Calculated properties

Calculations on the band of the C-H stretch of CH2 bonded to C and N (mixed with the symmetric C-H stretch of CH3 bonded to N; the lower in wavenumber of 2 such; 2 modes per cell) at the reacting site after the step Hf(NEtMe)4 → Hf(NEtMe)3* + NEtMe* on bare Si(100), with buckled dimers (p(2×2)) (1.2 nm² cell) with GGA-PBEsol (remark: not checked against measurements; the product may have lower forms; rough, from few k-points) yield an in-plane IR intensity per cell (x + y) of 320 km/mol.
Calculations on the band of the Si-O stretch of OH bonded to Si (mixed with the motion of the slab's own bonds; bend of OH bonded to Si; 6 modes per cell) at the reacting site before the step O-H* + O-MoCl4* → (O)2MoCl3* + HCl (earlier: MoCl5 binds at O-H and loses Cl as HCl) on SiO2 (amorphous, surface OH: 4.1 nm⁻²) (computational cell 1.5 nm² in area) with rev-vdW-DF2 (remark: not checked against measurements; one small patch, and a learned potential made the glass) yield a surface-normal component of the infrared intensity per cell of 470 km/mol.
Calculations on the band of the scissor of NH2 bonded to Si (one mode per cell) at the reacting site before the step N-H* + SiH2I2 → N-SiH2I* + HI on β-Si3N4(0001) with 6.0 NH2 and 6.0 NH per nm² (1.5 nm² cell) with r2SCAN+rVV10 (remark: not checked against measurements) yield a surface-normal component of the infrared intensity per cell of 30 km/mol.